Simulation summary

| Compound | Symmetry | Functional | Mean Bader basin volume (Ca) [Å³] | Mean Bader basin volume (Pd) [Å³] | Mean Bader basin volume (Si) [Å³] |
|---|---|---|---|---|---|
| Ca2Pd3Si2 (calcium palladium silicide) | C2/m, No. 12 | r2SCAN meta-GGA | 14.0 | 22.5 | 18.9 |